According to HSE06, In4CdSe7 (space group C2/c, monoclinic) (at the lattice parameters of CdGa4Se7) has a calculated minimum direct band gap of 1.433 eV.